r2SCAN predicts that monoclinic CoCu2Au3In6 (P2/m, #10) (remark: doubtful: it includes the strain energy of another functional's geometry) has an E_f of -0.07 eV per atom.
PET-OMat-S+D3(BJ) (machine-learned potential) gives CdZnSeS (I212121) an E_f of -0.67 eV per atom.